First-principles data

Ba2SeO5 (space group Pnma) / HSE06+D3 / formation energy per atom: -2.05 eV/atom